MoSe₂Te₆W₃ (P6̄m2, no. 187), 600 K by r2SCAN+rVV10 => median speed of the phonons responsible for heat conduction along the hardest heat-flow direction 1.3 km s⁻¹, τ_median of heat carriers along the axis of smallest κ 110 ps
Zr6O11 (Pmm2) by r2SCAN + spin-orbit coupling (remark: The undoped crystal's own electrons and holes change the coefficient by 10 μV/K or more up to 10¹⁸ per cm³ at 600 K and up to 10¹⁹ at 900 K, and the second set's often at heavier doping and lower temperature too. Those values hang on the gap, and on giving electrons and holes the same relaxation time. r2SCAN usually makes a gap too narrow. HSE06 gives these bands a gap of 1.15 eV) => intrinsic Seebeck coefficient at 600 K with DOS scattering 167 μV/K, intrinsic Seebeck coefficient at 900 K with DOS scattering 77 μV/K
α-Zn2V2O7 (C2/c), electrons by HSE06 + spin-orbit coupling => absolute Seebeck coefficient S(T = 600 K) at doping level N = 1e+18 cm⁻³ -751 μV/K, absolute Seebeck coefficient S(T = 600 K) at doping level N = 1e+19 cm⁻³ -553 μV/K, absolute Seebeck coefficient S(T = 600 K) at doping level N = 1e+20 cm⁻³ -354 μV/K, absolute Seebeck coefficient S(T = 600 K) at doping level N = 1e+21 cm⁻³ -154 μV/K
As₄PS₃Sc₈ (R3̄m, no. 166) by r²SCAN => phonon energy at 50% accumulation of the 77 K electrical resistivity 22 meV